First-principles data

Calculations on MoF6 + HI → MoF5I + HF (gas-phase protonolysis) with transition-state theory with Eckart tunneling on PW6B95-D3(BJ)//ωB97X-D3(BJ) (remark: the same calculation in ωB97M-V missed its lab check on rates) yield a log10 of the high-pressure-limit rate constant (cm³ molecule⁻¹ s⁻¹) at 100 °C of -26.4, a log10 of the high-pressure-limit rate constant (cm³ molecule⁻¹ s⁻¹) at 200 °C of -23.5, a log10 of the high-pressure-limit rate constant (cm³ molecule⁻¹ s⁻¹) at 300 °C of -21.6 and a log10 of the high-pressure-limit rate constant (cm³ molecule⁻¹ s⁻¹) at 400 °C of -20.2. With scalar-relativistic r2SCAN, we obtain for a pair of neutral Ne and Ru atoms in vacuum (spin treatment: unrestricted, state: lowest found) a difference between the numbers of majority- and minority-spin electrons at 2 Å of 4, a difference between the numbers of majority- and minority-spin electrons at 2.2 Å of 4, a difference between the numbers of majority- and minority-spin electrons at 2.4 Å of 4, a difference between the numbers of majority- and minority-spin electrons at 2.6 Å of 4, a difference between the numbers of majority- and minority-spin electrons at 2.8 Å of 4 and a difference between the numbers of majority- and minority-spin electrons at 3 Å of 4.